Computed values

r2SCAN with HSE06 band edges gives the Sr_Cs defect in trigonal HfCs2F6 (P-3m1) (growth conditions most conducive to defect formation) (remark: further charges may be stable) a formation energy in the +1 charge state with the Fermi level at the valence band maximum of -5.96 eV and a formation energy in the 0 charge state with the Fermi level at the valence band maximum of 1.51 eV.
r2SCAN with HSE06 band edges predicts that the Zr_Y defect in orthorhombic YSi3N5 (P2_12_12_1) (growth conditions most conducive to defect formation) has a defect formation energy E^f for a mid-gap Fermi level of 1.55 eV.
r2SCAN+rVV10 gives SrEuI2F2 (P4mm) a ΔE_f of -3.1 eV/atom.
r2SCAN gives the (111) face of cubic Al3Ti (top layer Al3Ti, then Al3Ti) a mean tensile surface stress (τ_11 + τ_22)/2 of 3.0 N/m.